Calculated properties

formula  space group  theory  calculated band gap [eV]
intermetallic CrCu2Pd  P4/mmm  HSE06 hybrid DFT  0.00